DFT results

When Ti$_{3}$V$_{3}$Ge$_{5}$ (100) in C2/m, #12 is calculated with r²SCAN, the work function Φ is 4.54 eV. We ran r²SCAN on Ba$_{3}$SrRu$_{2}$O$_{9}$ (023) in C2/c, #15 (remark: may be polar) and found that its γ$_{surf}$ is 1.07 J m⁻². When Cu$_{2}$MgGeSe$_{2}$S$_{2}$ in C2, #5 is calculated with r²SCAN, the magnetic moment per atom is 0.00 μB/atom. We ran r²SCAN on Ti$_{7}$NbN$_{8}$ in Fm$\bar{3}$m, #225 and found that its ρ$_{calc}$ is 5.81 g/cm^3, its signed distance to the hull of all other phases (positive above) is 27 meV/atom, its cohesive energy (E$_{coh}$) is 6.69 eV atom⁻¹ and its density of states at the Fermi level is 0.40 per eV per atom. When CuScSnS$_{3}$ in Pnma, #62 is calculated with r2SCAN+rVV10, the ΔE$_{f}$ is -1.13 eV atom⁻¹. When double perovskite Sr$_{2}$YTaO$_{6}$ is calculated with r²SCAN, the ρ$_{calc}$ is 6.38 g/cm^3, the signed distance to the hull of all other phases (positive above) is -45 meV/atom and the cohesive energy (E$_{coh}$) is 6.74 eV atom⁻¹. We ran r²SCAN on the (110) surface of TaRu3 in Pm-3m and found that its γ$_{surf}$ is 2.80 J m⁻². When Mg$_{2}$PdAl$_{3}$ in R$\bar{3}$m, #166 is calculated with r²SCAN, the magnetic moment per atom is 0.00 μB/atom. We ran r²SCAN on the (113) surface of Bi4O4Se3 in Amm2 and found that its γ$_{surf}$ is 0.39 J m⁻². When monoclinic Pb2MgUO6 in P21/c is calculated with r²SCAN, the ρ$_{calc}$ is 9.09 g/cm^3 and the cohesive energy (E$_{coh}$) is 5.40 eV atom⁻¹. When Ba$_{16}$Zr$_{12}$Ti$_{3}$GeO$_{48}$ in Fm$\bar{3}$m, #225 is calculated with r2SCANh, the cell volume per atom is 14.2 Å3/atom. We ran r²SCAN on ScGe in Cmcm and found that its ρ$_{calc}$ is 5.12 g/cm^3, its signed distance to the hull of all other phases (positive above) is -41 meV/atom, its cohesive energy (E$_{coh}$) is 4.85 eV atom⁻¹ and its density of states at the Fermi level is 0.47 per eV per atom. When Sn$_{4}$SbTe$_{3}$ (100) in I4/mmm, #139 is calculated with r2SCAN+rVV10, the work function Φ is 4.42 eV. We ran r²SCAN on CaRh$_{2}$B$_{2}$ (111) in Fddd, #70 (slab: large) and found that its C adsorption energy (r2SCAN) is 2.62 eV, its O adsorption energy (r2SCAN) is -2.13 eV and its carbon adsorption energy minus oxygen adsorption energy with the r2SCAN meta-GGA functional is 4.744 eV. We ran GGA-PBEsol on TaV2C2 in R-3m and found that its shear modulus G is 137 GPa and its elastic modulus is 348 GPa. We ran r2SCANh on Zn$_{16}$TaNb$_{7}$N$_{24}$ in Pm, #6 and found that its cell volume per atom is 12.5 Å3/atom.